Task: estimate the DFT (PBE) result for TiNbC (P3m1).
Answer: density ρ 6.232 g/cm3, average nearest-neighbor distance ⟨d_NN⟩ 2.153 angstrom, cell parameter a 3.085 angstrom, c lattice constant 4.938 angstrom and mean Ti–neighbor distance (3 nearest neighbors) 2.138 angstrom

Task: estimate the DFT (PBEsol) result for Mn₂FeCoPt₂Ni₂ (P4mm) (m/n superlattice, m = 1, n = 1).
Answer: density ρ 12.21 g/cm3, average nearest-neighbor distance ⟨d_NN⟩ 2.517 angstrom, cell parameter a 2.662 angstrom, c lattice constant 14.05 angstrom, mean Fe–neighbor distance (12 nearest neighbors) 2.595 angstrom and mean Co–neighbor distance (12 nearest neighbors) 2.575 angstrom

Q: What does DFT (r2SCAN) give for Th2P2SeS (P21/m) (2 + 2 superlattice)?
A: The density ρ is 7.797 g/cm3, the average nearest-neighbor distance ⟨d_NN⟩ is 2.859 angstrom, the cell parameter a is 8.132 angstrom, the lattice parameter b is 4.035 angstrom, the c lattice constant is 8.270 angstrom and the β (conventional cell) is 90.49 deg.

Q: What does DFT (PBEsol) give for LiAg (R3̄m) (m/n superlattice, m = 1, n = 1)?
A: The density ρ is 6.060 g/cm3, the average nearest-neighbor distance ⟨d_NN⟩ is 2.776 angstrom, the cell parameter a is 2.850 angstrom, the c lattice constant is 13.42 angstrom, the mean Li–neighbor distance (12 nearest neighbors) is 2.813 angstrom and the mean Ag–neighbor distance (12 nearest neighbors) is 2.813 angstrom.
Experimentally, LiAg (CsCl type, Pm-3m) has a density of 5.99 g/cm³.

Q: What does DFT (PBE) give for MnFeCo₂Pt₂Ni₂ (P4/mmm) (m/n superlattice, m = 2, n = 2)?
A: The density ρ is 12.14 g/cm3, the average nearest-neighbor distance ⟨d_NN⟩ is 2.523 angstrom, the cell parameter a is 3.776 angstrom, the c lattice constant is 14.12 angstrom, the mean Fe–neighbor distance (12 nearest neighbors) is 2.602 angstrom and the mean Mn–neighbor distance (12 nearest neighbors) is 2.628 angstrom.

Task: estimate the DFT (PBE) result for SiGeC₆ (P4̄m2) (m/n superlattice, m = 2, n = 2).
Answer: density ρ 4.275 g/cm3, average nearest-neighbor distance ⟨d_NN⟩ 1.712 angstrom, cell parameter a 2.832 angstrom, c lattice constant 16.73 angstrom, mean Ge–neighbor distance (4 nearest neighbors) 1.910 angstrom and mean Si–neighbor distance (4 nearest neighbors) 1.840 angstrom

Q: What does DFT (PBE) give for Li₂NbBiO₆ (R3̄) (m/n superlattice, m = 1, n = 1)?
A: The density ρ is 5.907 g/cm3, the average nearest-neighbor distance ⟨d_NN⟩ is 1.986 angstrom, the cell parameter a is 5.266 angstrom, the c lattice constant is 14.46 angstrom, the mean Nb–neighbor distance (6 nearest neighbors) is 1.995 angstrom and the mean Bi–neighbor distance (6 nearest neighbors) is 2.135 angstrom.

Q: What does DFT (PBEsol) give for TiRuPtCu (Pmmm)?
A: The density ρ is 12.51 g/cm3, the average nearest-neighbor distance ⟨d_NN⟩ is 2.602 angstrom, the cell parameter a is 3.524 angstrom, the lattice parameter b is 3.830 angstrom, the c lattice constant is 4.010 angstrom and the mean Ru–neighbor distance (12 nearest neighbors) is 2.681 angstrom.

Task: estimate the DFT (PBEsol) result for AlGaAs₂ (P3m1) (m/n superlattice, m = 4, n = 4).
Answer: density ρ 4.490 g/cm3, average nearest-neighbor distance ⟨d_NN⟩ 2.453 angstrom, cell parameter a 4.000 angstrom, c lattice constant 26.33 angstrom, mean Ga–neighbor distance (4 nearest neighbors) 2.455 angstrom and mean Al–neighbor distance (4 nearest neighbors) 2.457 angstrom

Task: estimate the DFT-LDA result for WSiC₂ (P6₃mc).
Answer: density ρ 8.665 g/cm3, average nearest-neighbor distance ⟨d_NN⟩ 1.915 angstrom, cell parameter a 3.068 angstrom, c lattice constant 11.09 angstrom and mean W–neighbor distance (4 nearest neighbors) 2.029 angstrom

Q: What does DFT (PBEsol) give for AgPb (P4/mmm) (3 + 3 superlattice)?
A: The density ρ is 11.38 g/cm3, the average nearest-neighbor distance ⟨d_NN⟩ is 3.005 angstrom, the cell parameter a is 3.431 angstrom, the c lattice constant is 11.72 angstrom, the mean Pb–neighbor distance (12 nearest neighbors) is 3.377 angstrom and the mean Ag–neighbor distance (12 nearest neighbors) is 3.042 angstrom.

Task: estimate the DFT (PBE) result for B2 CuPd (Pm-3m) (1 + 1 superlattice).
Answer: density ρ 10.30 g/cm3, average nearest-neighbor distance ⟨d_NN⟩ 2.611 angstrom, cell parameter a 3.015 angstrom, mean Pd–neighbor distance (12 nearest neighbors) 2.746 angstrom and mean Cu–neighbor distance (12 nearest neighbors) 2.746 angstrom
As measured, CuPd (skaergaardite, cubic, Pm-3m) has a = 3.001 Å.

Task: estimate the DFT (PBEsol) result for Mn₃Fe₃SnGe (P6̄m2) (m/n superlattice, m = 1, n = 1).
Answer: density ρ 8.833 g/cm3, average nearest-neighbor distance ⟨d_NN⟩ 2.486 angstrom, cell parameter a 5.234 angstrom, c lattice constant 4.150 angstrom, mean Ge–neighbor distance (12 nearest neighbors) 2.613 angstrom and mean Sn–neighbor distance (12 nearest neighbors) 2.633 angstrom

Q: What does r2SCAN+D3(BJ) give for In3GaTe2SeS (P3m1) (2 + 2 superlattice)?
A: The density ρ is 5.301 g/cm3, the average nearest-neighbor distance ⟨d_NN⟩ is 2.657 angstrom, the cell parameter a is 4.066 angstrom, the c lattice constant is 34.15 angstrom, the mean Se–neighbor distance (3 nearest neighbors) is 2.612 angstrom and the mean S–neighbor distance (3 nearest neighbors) is 2.535 angstrom.

Q: What does DFT (PBEsol) give for Cs₂SnPbCl₆ (P4/mmm) (m/n superlattice, m = 1, n = 1)?
A: The density ρ is 3.854 g/cm3, the average nearest-neighbor distance ⟨d_NN⟩ is 3.001 angstrom, the cell parameter a is 5.577 angstrom, the c lattice constant is 11.14 angstrom, the mean Sn–neighbor distance (6 nearest neighbors) is 2.775 angstrom and the mean Pb–neighbor distance (6 nearest neighbors) is 2.800 angstrom.

Task: estimate the DFT (PBEsol) result for CsRbSe (P4/nmm) (3 + 3 superlattice).
Answer: density ρ 3.676 g/cm3, average nearest-neighbor distance ⟨d_NN⟩ 3.511 angstrom, cell parameter a 5.744 angstrom, c lattice constant 24.42 angstrom, mean Rb–neighbor distance (4 nearest neighbors) 3.472 angstrom and mean Cs–neighbor distance (4 nearest neighbors) 3.569 angstrom

Q: What does DFT (PBEsol) give for Hf₃Zr₃O₂ (P312) (m/n superlattice, m = 2, n = 2)?
A: The density ρ is 10.25 g/cm3, the average nearest-neighbor distance ⟨d_NN⟩ is 2.230 angstrom, the cell parameter a is 5.545 angstrom, the c lattice constant is 10.24 angstrom, the mean Zr–neighbor distance (2 nearest neighbors) is 2.255 angstrom and the mean Hf–neighbor distance (2 nearest neighbors) is 2.221 angstrom.

Q: What does DFT (PBEsol) give for AlInGa2N2As2 (Pmm2) (2 + 2 superlattice)?
A: The density ρ is 5.513 g/cm3, the average nearest-neighbor distance ⟨d_NN⟩ is 2.144 angstrom, the cell parameter a is 3.584 angstrom, the lattice parameter b is 3.689 angstrom, the c lattice constant is 20.92 angstrom and the mean In–neighbor distance (2 nearest neighbors) is 2.186 angstrom.

Task: estimate the DFT (PBE) result for GaAlAsP (R3m) (m/n superlattice, m = 4, n = 4).
Answer: density ρ 3.787 g/cm3, average nearest-neighbor distance ⟨d_NN⟩ 2.418 angstrom, cell parameter a 3.975 angstrom, c lattice constant 77.90 angstrom, mean As–neighbor distance (4 nearest neighbors) 2.459 angstrom and mean P–neighbor distance (4 nearest neighbors) 2.410 angstrom

Task: estimate the DFT (PBE) result for BaP2 (P6/mmm).
Answer: density ρ 4.474 g/cm3, average nearest-neighbor distance ⟨d_NN⟩ 2.784 angstrom, cell parameter a 4.294 angstrom, c lattice constant 4.631 angstrom and mean P–neighbor distance (3 nearest neighbors) 2.479 angstrom

Q: What does DFT (r2SCAN) give for LaYH2O4 (P-1) (2 + 2 superlattice)?
A: The density ρ is 5.016 g/cm3, the average nearest-neighbor distance ⟨d_NN⟩ is 1.630 angstrom, the cell parameter a is 4.370 angstrom, the lattice parameter b is 6.171 angstrom, the c lattice constant is 7.594 angstrom and the mean La–neighbor distance (7 nearest neighbors) is 2.478 angstrom.

Task: estimate the DFT (PBE) result for Co₂NiPtCu₄ (P4mm) (m/n superlattice, m = 2, n = 2).
Answer: density ρ 10.70 g/cm3, average nearest-neighbor distance ⟨d_NN⟩ 2.526 angstrom, cell parameter a 2.626 angstrom, c lattice constant 28.18 angstrom, mean Ni–neighbor distance (12 nearest neighbors) 2.530 angstrom and mean Pt–neighbor distance (12 nearest neighbors) 2.647 angstrom

Task: estimate the DFT (PBEsol) result for LaScTaNbO8 (Cm) (2 + 2 superlattice).
Answer: density ρ 6.110 g/cm3, average nearest-neighbor distance ⟨d_NN⟩ 1.971 angstrom, cell parameter a 14.93 angstrom, lattice parameter b 3.885 angstrom, c lattice constant 11.01 angstrom and β (conventional cell) 94.21 deg

Task: estimate the DFT (r2SCAN) result for HgPbMg2Se4 (P3m1) (3 + 3 superlattice).
Answer: density ρ 5.344 g/cm3, average nearest-neighbor distance ⟨d_NN⟩ 2.640 angstrom, cell parameter a 4.303 angstrom, c lattice constant 44.89 angstrom, mean Hg–neighbor distance (4 nearest neighbors) 2.670 angstrom and mean Pb–neighbor distance (4 nearest neighbors) 2.953 angstrom

Task: estimate the DFT (PBE) result for NiAgCu₂Al₂ (P4mm) (m/n superlattice, m = 2, n = 2).
Answer: density ρ 7.123 g/cm3, average nearest-neighbor distance ⟨d_NN⟩ 2.552 angstrom, cell parameter a 3.026 angstrom, c lattice constant 17.70 angstrom, mean Ag–neighbor distance (14 nearest neighbors) 2.881 angstrom and mean Ni–neighbor distance (14 nearest neighbors) 2.687 angstrom

Task: estimate the rev-vdW-DF2 result for WMoSe₂S₂ (P6̄m2) (m/n superlattice, m = 2, n = 2).
Answer: density ρ 7.205 g/cm3, average nearest-neighbor distance ⟨d_NN⟩ 2.476 angstrom, cell parameter a 3.235 angstrom, c lattice constant 12.76 angstrom, mean Se–neighbor distance (3 nearest neighbors) 2.526 angstrom and mean S–neighbor distance (3 nearest neighbors) 2.426 angstrom

Task: estimate the DFT (PBE) result for AlGaNP (Pm) (m/n superlattice, m = 3, n = 3).
Answer: density ρ 3.746 g/cm3, average nearest-neighbor distance ⟨d_NN⟩ 2.056 angstrom, cell parameter a 5.854 angstrom, lattice parameter b 10.57 angstrom, c lattice constant 6.088 angstrom and β (conventional cell) 90.01 deg

Q: What does DFT (r2SCAN) give for Mg₃Sb₂As₄ (P4̄3m)?
A: The density ρ is 4.060 g/cm3, the average nearest-neighbor distance ⟨d_NN⟩ is 2.728 angstrom, the cell parameter a is 6.316 angstrom and the mean As–neighbor distance (5 nearest neighbors) is 2.733 angstrom.

Task: estimate the DFT (PBE) result for Mg₄ZnCdAs₄ (P4̄m2) (m/n superlattice, m = 2, n = 2).
Answer: density ρ 4.517 g/cm3, average nearest-neighbor distance ⟨d_NN⟩ 2.664 angstrom, cell parameter a 3.935 angstrom, c lattice constant 27.28 angstrom, mean Cd–neighbor distance (4 nearest neighbors) 2.747 angstrom and mean Zn–neighbor distance (4 nearest neighbors) 2.552 angstrom

Task: estimate the DFT (r2SCAN) result for ZnGeAsP (P4̄) (m/n superlattice, m = 2, n = 2).
Answer: density ρ 4.783 g/cm3, average nearest-neighbor distance ⟨d_NN⟩ 2.383 angstrom, cell parameter a 5.557 angstrom, c lattice constant 10.97 angstrom, mean P–neighbor distance (4 nearest neighbors) 2.364 angstrom and mean As–neighbor distance (4 nearest neighbors) 2.430 angstrom

Task: estimate the DFT (PBEsol) result for Sr₂ZrTiO₆ (P4/mmm) (m/n superlattice, m = 1, n = 1).
Answer: density ρ 5.240 g/cm3, average nearest-neighbor distance ⟨d_NN⟩ 2.132 angstrom, cell parameter a 4.032 angstrom, c lattice constant 7.997 angstrom, mean Ti–neighbor distance (6 nearest neighbors) 1.979 angstrom and mean Zr–neighbor distance (6 nearest neighbors) 2.042 angstrom

Q: What does DFT (PBEsol) give for HfZrCr₂C₂N₂ (P3m1) (m/n superlattice, m = 2, n = 2)?
A: The density ρ is 8.328 g/cm3, the average nearest-neighbor distance ⟨d_NN⟩ is 2.136 angstrom, the cell parameter a is 3.024 angstrom, the c lattice constant is 21.44 angstrom, the mean Zr–neighbor distance (6 nearest neighbors) is 2.304 angstrom and the mean Hf–neighbor distance (6 nearest neighbors) is 2.263 angstrom.